Computed values

cubic Ru4HfSi3 (space group Im-3m) / r2SCAN meta-GGA / bulk modulus: 264 GPa